First-principles data

formula; system; method; remark; core-level Al 2p binding-energy shift (relative to the perfect crystal) [eV]
alpha-aluminum(III) oxide; lead-on-aluminum substitution (Pb_{Al}), charge -1, atom: Al with 6 O at 1.90 to 1.92 Å, 3.0 Å from the defect; HSE06 ΔSCF on r2SCAN geometries; such values missed their lab check, which had only other elements; -0.63